DFT results

| crystal | system | theory | shortest bond from adsorbate H to surface Cu [Å] |
|---|---|---|---|
| SiH2Me2 adsorbed on bare Cu(111) | 1.14 intact molecules per nm² | rev-vdW-DF2 | 1.63 |